Q: What does r2SCAN+rVV10//rev-vdW-DF2 give for HfCp2Cl2 adsorbed on Hf/N-terminated HfN(100) (remark: the same calculation in rev-vdW-DF2 missed its lab check on binding energies)?
A: The adsorption free energy in the harmonic approximation at 200 °C and 10 Pa is -0.93 eV, the adsorption free energy in the harmonic approximation at 300 °C and 10 Pa is -0.66 eV and the adsorption free energy in the harmonic approximation at 400 °C and 10 Pa is -0.39 eV.

Task: estimate the rev-vdW-DF2 result for CH3C(CH2)NH2* on Co/Si-terminated CoSi2(110) (remark: this method missed its lab check on binding energies).
Answer: adsorption free energy in the harmonic approximation at 200 °C and 10 Pa -0.21 eV, adsorption free energy in the harmonic approximation at 300 °C and 10 Pa 0.09 eV and adsorption free energy in the harmonic approximation at 400 °C and 10 Pa 0.38 eV

Q: What does optB88-vdW//rev-vdW-DF2 give for AlCpCl2 adsorbed on Al/Cu-terminated θ-CuAl2(101) (remark: the same calculation in rev-vdW-DF2 missed its lab check on binding energies)?
A: The adsorption free energy in the harmonic approximation at 200 °C and 10 Pa is -0.44 eV, the adsorption free energy in the harmonic approximation at 300 °C and 10 Pa is -0.18 eV and the adsorption free energy in the harmonic approximation at 400 °C and 10 Pa is 0.08 eV.

Q: What does RPBE//rev-vdW-DF2 give for MoOBr4 adsorbed on the Si-terminated Mo5Si3(110) surface (remark: the same calculation in rev-vdW-DF2 missed its lab check on binding energies)?
A: The adsorption free energy in the harmonic approximation at 200 °C and 10 Pa is -0.36 eV, the adsorption free energy in the harmonic approximation at 300 °C and 10 Pa is -0.07 eV and the adsorption free energy in the harmonic approximation at 400 °C and 10 Pa is 0.22 eV.

Q: What does rev-vdW-DF2 give for CH3NHCH2CH2N(CH3)CH3 adsorbed on the Al-terminated NiAl(100) surface (remark: this method missed its lab check on binding energies)?
A: The adsorption free energy in the harmonic approximation at 200 °C and 10 Pa is -0.48 eV, the adsorption free energy in the harmonic approximation at 300 °C and 10 Pa is -0.17 eV and the adsorption free energy in the harmonic approximation at 400 °C and 10 Pa is 0.15 eV.

Task: estimate the r2SCAN+rVV10//rev-vdW-DF2 result for AlH2(acac) adsorbed on Al-terminated Ni2Al3(10-11) (acac: acetylacetonate) (remark: the same calculation in rev-vdW-DF2 missed its lab check on binding energies; a bond is so stretched that an adsorbate may be little more than its pieces).
Answer: adsorption free energy in the harmonic approximation at 200 °C and 10 Pa -1.75 eV, adsorption free energy in the harmonic approximation at 300 °C and 10 Pa -1.43 eV and adsorption free energy in the harmonic approximation at 400 °C and 10 Pa -1.11 eV

Q: What does r2SCAN+rVV10//rev-vdW-DF2 give for Al(acac)I2 adsorbed on Al/Cu-terminated η2-CuAl(001) (axes b < c < a) (acac: acetylacetonate) (remark: the same calculation in rev-vdW-DF2 missed its lab check on binding energies; some starts fell apart, so it may be short-lived)?
A: The adsorption free energy in the harmonic approximation at 200 °C and 10 Pa is -0.94 eV, the adsorption free energy in the harmonic approximation at 300 °C and 10 Pa is -0.61 eV and the adsorption free energy in the harmonic approximation at 400 °C and 10 Pa is -0.29 eV.

Task: estimate the r2SCAN+rVV10//rev-vdW-DF2 result for Al(CH3CH(CH2)CH3)3 on the Al/Ru-terminated RuAl(110) surface (remark: the same calculation in rev-vdW-DF2 missed its lab check on binding energies; the slab's lower magnetic state isn't used).
Answer: adsorption free energy in the harmonic approximation at 200 °C and 10 Pa -1.57 eV, adsorption free energy in the harmonic approximation at 300 °C and 10 Pa -1.25 eV and adsorption free energy in the harmonic approximation at 400 °C and 10 Pa -0.92 eV

Q: What does rev-vdW-DF2 give for Al(CH3CH(CH2)CH3)F2 adsorbed on Al-terminated D023-ZrAl3(110) (remark: this method missed its lab check on binding energies)?
A: The adsorption free energy in the harmonic approximation at 200 °C and 10 Pa is -0.77 eV, the adsorption free energy in the harmonic approximation at 300 °C and 10 Pa is -0.49 eV and the adsorption free energy in the harmonic approximation at 400 °C and 10 Pa is -0.21 eV.

Task: estimate the optB88-vdW//rev-vdW-DF2 result for SiH(CH3)3 adsorbed on Pt(111) (remark: the same calculation in rev-vdW-DF2 missed its lab check on binding energies).
Answer: adsorption free energy in the harmonic approximation at 200 °C and 10 Pa 0.45 eV, adsorption free energy in the harmonic approximation at 300 °C and 10 Pa 0.67 eV and adsorption free energy in the harmonic approximation at 400 °C and 10 Pa 0.89 eV

Q: What does optB88-vdW//rev-vdW-DF2 give for HF on Si-terminated HfSi(210) (b < c < a setting) (remark: the same calculation in rev-vdW-DF2 missed its lab check on binding energies)?
A: The adsorption free energy in the harmonic approximation at 200 °C and 10 Pa is 0.37 eV, the adsorption free energy in the harmonic approximation at 300 °C and 10 Pa is 0.58 eV and the adsorption free energy in the harmonic approximation at 400 °C and 10 Pa is 0.79 eV.

Q: What does r2SCAN+rVV10//rev-vdW-DF2 give for CH3I on the Sc/Si-terminated ScSi(010) surface (c < a < b setting) (remark: the same calculation in rev-vdW-DF2 missed its lab check on binding energies)?
A: The adsorption free energy in the harmonic approximation at 200 °C and 10 Pa is 0.15 eV, the adsorption free energy in the harmonic approximation at 300 °C and 10 Pa is 0.37 eV and the adsorption free energy in the harmonic approximation at 400 °C and 10 Pa is 0.58 eV.